First-principles data

* substitutional Te solute at the (221)[1-10] Σ9 symmetric tilt grain boundary of fcc Cu, 1 Te per 0.39 nm² of GB, tension ⊥ GB, 0 K, fixed lateral cell, 80-site bicrystal, min. lateral size 5.1 Å, GB–GB distance 12 Å: RPBE (remark: not checked against measurements; usually a few % past an instability) theoretical strength σth (maximum normal stress in tension) 7.7 GPa